| Formula | Theory | Calculated band gap [eV] | measured |
|---|---|---|---|
| B1 lead monosulfide | GW (G₀W₀@PBE) | 0.81 | band gap = 0.42 eV (NaCl type) |